Simulation summary

amorphous SiO2 with 4.1 OH per nm², band of the Hf-O stretch of OH bonded to Hf (mixed with the motion of the slab's own bonds; the lower in wavenumber of 2 such; one mode per cell) at the reacting site after the step O-H* + O-Hf(OH)3* → (O)2Hf(OH)2* + H2O (earlier: HfCl4 binds at O-H and loses Cl as HCl, then H2O replaces the grafted group's Cl with OH, releasing HCl (three times)), 1.5 nm² cell; r2SCAN+rVV10 (remark: such values missed their lab check in r2SCAN+rVV10; one small patch, and a learned potential made the glass; the product may have lower forms; less sure, as it couples to atoms that were held); harmonic vibrational frequency 612 cm^-1
clean Ru(0001), band of the skeletal bend at CH bonded to two C and Ru (mixed with the skeletal bend at Ru bonded to five C and three Ru; bend of CH bonded to two C and Ru; the highest in wavenumber of 3 such; 2 modes per cell) at the reacting site after the step RuCp2 → Ru(C5H5)* + C5H5*, 1.0 nm² cell; GGA-PBEsol (remark: such values missed their lab check in r2SCAN+rVV10; the product may have lower forms); ω_harm (intensity-weighted mean) 799 cm^-1